Simulation summary

Si-N bond breaking by aqueous N(CH3)4⁺/OH⁻ etchant in the Si nitride model cluster SiH(OH)2-NHSiH3, 3 additional explicit water molecules, 1 M preassociated etchant, associative pathway / LC-ωPBE-D3(BJ)/SMD//B3LYP-D4 (remark: this method missed its lab check; ωB97M-V's Si-N barriers are far below those from measured etch rates) / Δ‡G at 25 °C (greatest increase from the reactants or any preceding local minimum): 60.1 kJ/mol / log10 of the Eyring rate constant per bond (s⁻¹) at 25 °C and 1 M preassociated etchant: 2.3
aqueous Si-Si bond cleavage of Si(OH)F-Si by OH⁻ plus N(CH3)4⁺, ten-atom silicon cage capped with H, edge site, as on the (100) face (cluster model), 3 additional explicit water molecules, 1 M preassociated etchant, associative pathway / LC-ωPBE-D3(BJ)/SMD//B3LYP-D4 (remark: this method missed its lab check) / Δ‡G at 25 °C (greatest increase from the reactants or any preceding local minimum): 57.1 kJ/mol / log10 of the Eyring rate constant per bond (s⁻¹) at 25 °C and 1 M preassociated etchant: 2.8
aqueous oxidation of the Si-Sb bond of SiH2(OH)-SbH2 (a cluster model of antimony-doped silicon) by H2O2 with NH3, 3 additional explicit waters, 1 M preassociated etchant, alternative (not the lowest) path, multistep oxidation / r2SCAN-D4/SMD//B3LYP-D4 (remark: this method missed its lab check) / Δ‡G at 25 °C (greatest increase from the reactants or any preceding local minimum): 42.1 kJ/mol
HF2⁻-mediated Ti–O bond scission in the TiO2 model cluster Ti(OH)3-OTi(OH)3 in water, explicit solvation by 6 further H2O, 1 mol dm⁻³ etchant, mechanism in which the metal first coordinates the new ligand / PBE0-D3(BJ)/SMD//B3LYP-D4 (remark: this method missed its lab check; a lower path may exist; the metal has fewer neighbors than in many solids, so may react far more easily than its film; the metal may hold too few waters; ωB97M-V's barriers on metals are below measured ones; forms with a further bridge, which can be much lower, were left out) / Δ‡G at 25 °C (greatest increase from the reactants or any preceding local minimum): 38.3 kJ/mol / base-10 logarithm of the per-bond Eyring rate in s⁻¹ at 25 °C and an etchant concentration of 1 mol L⁻¹: 6.1
the aqueous cleavage of the Al-P bond of AlCl2(H2O)-PH2 (a cluster model of AlP) by OH⁻, 3 further explicit waters, etchant at 1 mol/L, an alternative to the lowest path found, hydrolysis / r2SCAN-D4/SMD//B3LYP-D4 (remark: this method missed its lab check; the metal has fewer neighbors than in many solids, so may react far more easily than its film; the metal may hold too few waters; ωB97M-V's barriers on metals are below measured ones) / Δ‡G at 25 °C (greatest increase from the reactants or any preceding local minimum): 46.1 kJ/mol
reaction of H3PO4 with Ge(OH)3–OGe(OH)3 (model compound for GeO2) that cleaves the Ge–O linkage in aqueous solution, associative alternative to the lowest reaction path identified, at 1 M etchant with 2 more explicit waters / PBE0-D3(BJ)/SMD//B3LYP-D4 (remark: this method missed its lab check) / Δ‡G at 25 °C (greatest increase from the reactants or any preceding local minimum): 41.4 kJ/mol
the aqueous cleavage of the Si-Ge bond of SiH3-GeH3 (a cluster model of SiGe) by acid hydrolysis with H3O⁺, 3 further explicit waters, etchant at 1 mol/L, direct path with no adduct / DLPNO-CCSD(T)/CBS//B3LYP-D4 plus ωB97M-V/SMD solvation (remark: this method missed its lab check; probably too high, as the hydronium must stay beside the bond; ωB97M-V's barriers for Ge and SiGe are far above those from measured etch rates) / Δ‡G at 25 °C (greatest increase from the reactants or any preceding local minimum): 171.4 kJ/mol / base-10 logarithm of the per-bond Eyring rate in s⁻¹ at 25 °C and an etchant concentration of 1 mol L⁻¹: -17.2
aqueous oxidation of the Si-H bond of Si-H on the dimer of a nine-atom cage cut from Si(100) and capped with H (a cluster model of silicon) by H2O2 with F⁻, 3 extra explicit H2O, preassociated etchant at 1 mol/L, multistep oxidation / r2SCAN-D4/SMD//B3LYP-D4 (remark: this method missed its lab check) / Δ‡G at 25 °C (greatest increase from the reactants or any preceding local minimum): 79.6 kJ/mol / log10 of the Eyring rate constant per bond (s⁻¹) at 25 °C and 1 M preassociated etchant: -1.2
OH⁻-mediated Si–O bond scission in the SiO2 model cluster SiF3-OSi(OH)3 in water, 6 additional explicit H₂O, etchant at 1 mol L⁻¹, associative reaction path / ωB97M-V/C-PCM//B3LYP-D4 (remark: this method missed its lab check) / Δ‡G at 25 °C (greatest increase from the reactants or any preceding local minimum): 63.9 kJ/mol / base-10 logarithm of the per-bond Eyring rate in s⁻¹ at 25 °C and an etchant concentration of 1 mol L⁻¹: 1.6
reaction in water in which H2O2, acting with NH3, oxidizes the Si–Ge bond of SiH(GeH3)2-GeH3 (a molecular model of SiGe), 3 extra explicit H2O, preassociated etchant at 1 mol/L, multistep oxidation / ωB97M-V/SMD//B3LYP-D4 (remark: this method missed its lab check; ωB97M-V's barriers for Ge and SiGe are far above those from measured etch rates) / Δ‡G at 25 °C (greatest increase from the reactants or any preceding local minimum): 83.8 kJ/mol / log10 of the Eyring rate constant per bond (s⁻¹) at 25 °C and 1 M preassociated etchant: -1.9
Si-Si bond-breaking attack of NH2O⁻(aq) on the SiH(SiH3)(OH)-SiH3 cluster model of silicon, 3 additional explicit H₂O, etchant at 1 mol L⁻¹, associative reaction path / r2SCAN-D4/SMD//B3LYP-D4 (remark: this method missed its lab check) / Δ‡G at 25 °C (greatest increase from the reactants or any preceding local minimum): 44.8 kJ/mol / base-10 logarithm of the per-bond Eyring rate in s⁻¹ at 25 °C and an etchant concentration of 1 mol L⁻¹: 4.9
acid hydrolysis of the Si-O bond in Si(OH)3-OH by aqueous H3O⁺, 2 additional explicit H₂O, etchant at 1 mol L⁻¹, associative reaction path / ωB97M-V/SMD//B3LYP-D4 (remark: this method missed its lab check; probably too high, as the hydronium must stay beside the bond) / Δ‡G at 25 °C (greatest increase from the reactants or any preceding local minimum): 56.6 kJ/mol / base-10 logarithm of the per-bond Eyring rate in s⁻¹ at 25 °C and an etchant concentration of 1 mol L⁻¹: 2.9 / log10 of the bimolecular Eyring rate constant per bond (L mol⁻¹ s⁻¹, 25 °C, dilute limit): 2.9
the aqueous cleavage of the Ti-O bond of Ti(OH)3-OTi(OH)3 (a cluster model of TiO2) by H3PO4, 1 further explicit water, etchant at 1 mol/L, a path on which the metal first binds the new group / PBE0-D3(BJ)/SMD//B3LYP-D4 (remark: this method missed its lab check; rough, as its top isn't a saddle; B3LYP-D4 and ωB97M-V disagree, so the saddle may be misplaced; the metal has fewer neighbors than in many solids, so may react far more easily than its film; the metal may hold too few waters; ωB97M-V's barriers on metals are below measured ones; forms with a further bridge, which can be much lower, were left out) / Δ‡G at 25 °C (greatest increase from the reactants or any preceding local minimum): 48.7 kJ/mol / base-10 logarithm of the per-bond Eyring rate in s⁻¹ at 25 °C and an etchant concentration of 1 mol L⁻¹: 4.3
HF2⁻-mediated Ta–O bond scission in the Ta2O5 model cluster TaO(OH)2-OTaO(OH)2 in water, 4 addl. explicit H2O, 1 M etchant, alt. path (not lowest found), ligand association at the metal first / ωB97M-V/C-PCM//B3LYP-D4 (remark: this method missed its lab check; rough, as a constrained structure stands in for a saddle; the metal has fewer neighbors than in many solids, so may react far more easily than its film; the metal may hold too few waters; ωB97M-V's barriers on metals are below measured ones; forms with a further bridge, which can be much lower, were left out) / Δ‡G at 25 °C (greatest increase from the reactants or any preceding local minimum): 84.4 kJ/mol
Si-N bond breaking by H2O (aqueous, Si3N4 cluster model Si(NH2)3-NH2), associative reaction in pure water with 4 more waters included explicitly / LC-ωPBE-D3(BJ)/SMD//B3LYP-D4 (remark: this method missed its lab check; ωB97M-V's Si-N barriers are far below those from measured etch rates) / Δ‡G at 25 °C (greatest increase from the reactants or any preceding local minimum): 73.6 kJ/mol / log10 of the per-bond transition state theory rate in s⁻¹ at 25 °C in pure H2O: -0.1
reaction SiF3-OSn(OH)3 + H3PO4 (aqueous Si–O cleavage, Sn silicate cluster model), 3 additional explicit H₂O, etchant at 1 mol L⁻¹, associative reaction path / r2SCAN-D4/SMD//B3LYP-D4 (remark: this method missed its lab check; the metal has fewer neighbors than in many solids, so may react far more easily than its film; the metal may hold too few waters; forms with a further bridge, which can be much lower, were left out) / Δ‡G at 25 °C (greatest increase from the reactants or any preceding local minimum): 38.3 kJ/mol / base-10 logarithm of the per-bond Eyring rate in s⁻¹ at 25 °C and an etchant concentration of 1 mol L⁻¹: 6.1
wet-etch step in which HF and H3O⁺ in water jointly break the Sn-O bond of the SnO cluster model Sn(OH)-OSnOH, pathway with the new ligand coordinating to the metal first, 3 additional explicit waters, preformed etchant complex at 1 mol/L / ωB97M-V/C-PCM//B3LYP-D4 (remark: this method missed its lab check; rough, as its top isn't a saddle; the metal has fewer neighbors than in many solids, so may react far more easily than its film; the metal may hold too few waters; ωB97M-V's barriers on metals are below measured ones; forms with a further bridge, which can be much lower, were left out) / Δ‡G at 25 °C (greatest increase from the reactants or any preceding local minimum): 39.1 kJ/mol / log10 of the Eyring rate constant per bond (s⁻¹) at 25 °C and 1 M preassociated etchant: 5.9
B(NH2)2–NHB(NH2)2 cluster model of boron nitride with its B–N bond cleaved by OH⁻ in aqueous solution, 3 additional explicit H₂O, etchant at 1 mol L⁻¹, associative reaction path / ωB97M-V/C-PCM//B3LYP-D4 (remark: this method missed its lab check) / Δ‡G at 25 °C (greatest increase from the reactants or any preceding local minimum): 111.4 kJ/mol / base-10 logarithm of the per-bond Eyring rate in s⁻¹ at 25 °C and an etchant concentration of 1 mol L⁻¹: -6.7
Sn–O bond cleavage in SnF3-OSn(OH)3 (a cluster model of SnO2) by F⁻ in aqueous solution, explicit solvation by 3 further H2O, 1 mol dm⁻³ etchant, mechanism in which the metal first coordinates the new ligand / PBE0-D3(BJ)/SMD//B3LYP-D4 (remark: this method missed its lab check; rough, as its top isn't a saddle; the metal has fewer neighbors than in many solids, so may react far more easily than its film; the metal may hold too few waters; ωB97M-V's barriers on metals are below measured ones; forms with a further bridge, which can be much lower, were left out) / Δ‡G at 25 °C (greatest increase from the reactants or any preceding local minimum): 75.9 kJ/mol / base-10 logarithm of the per-bond Eyring rate in s⁻¹ at 25 °C and an etchant concentration of 1 mol L⁻¹: -0.5
the aqueous oxidation of the Si-Si bond of SiHF2-SiH3 (a cluster model of silicon) by peracetic acid with HF, 3 further explicit waters, etchant at 1 mol/L, its parts already together, multistep oxidation / r2SCAN-D4/SMD//B3LYP-D4 (remark: this method missed its lab check) / Δ‡G at 25 °C (greatest increase from the reactants or any preceding local minimum): 23.8 kJ/mol / log10 of the Eyring rate constant per bond (s⁻¹) at 25 °C and 1 M preassociated etchant: 8.6
neutral Si–O bond hydrolysis in Si(OSiH3)(OH)2–OSiH3 (SiO2 cluster model) in water, associative reaction in pure water with 4 more waters included explicitly / r2SCAN-D4/SMD//B3LYP-D4 (remark: this method missed its lab check) / Δ‡G at 25 °C (greatest increase from the reactants or any preceding local minimum): 67.4 kJ/mol / log10 of the per-bond transition state theory rate in s⁻¹ at 25 °C in pure H2O: 1.0
reaction of HF with InCl2(H2O)–OIn(OH)2(H2O) (model compound for In2O3) that cleaves the In–O linkage in aqueous solution, explicit solvation by 3 further H2O, 1 mol dm⁻³ etchant, mechanism in which the metal first coordinates the new ligand / PBE0-D3(BJ)/SMD//B3LYP-D4 (remark: this method missed its lab check; the metal has fewer neighbors than in many solids, so may react far more easily than its film; the metal may hold too few waters; ωB97M-V's barriers on metals are below measured ones; forms with a further bridge, which can be much lower, were left out) / Δ‡G at 25 °C (greatest increase from the reactants or any preceding local minimum): 28.7 kJ/mol / base-10 logarithm of the per-bond Eyring rate in s⁻¹ at 25 °C and an etchant concentration of 1 mol L⁻¹: 7.8
H3PO4-assisted hydrolysis of the Si–N bond in the silicon nitride cluster model Si(OH)3-NHSiF3 in aqueous solution, associative alternative to the lowest reaction path identified, at 1 M etchant with 3 more explicit waters / LC-ωPBE-D3(BJ)/SMD//B3LYP-D4 (remark: this method missed its lab check; ωB97M-V's Si-N barriers are far below those from measured etch rates) / Δ‡G at 25 °C (greatest increase from the reactants or any preceding local minimum): 75.4 kJ/mol
Si-O bond cleavage in Si(OH)3-OH by HF2⁻ in aqueous solution, 6 additional explicit H₂O, etchant at 1 mol L⁻¹, associative reaction path / ωB97M-V/C-PCM//B3LYP-D4 (remark: this method missed its lab check) / Δ‡G at 25 °C (greatest increase from the reactants or any preceding local minimum): 54.1 kJ/mol / base-10 logarithm of the per-bond Eyring rate in s⁻¹ at 25 °C and an etchant concentration of 1 mol L⁻¹: 3.3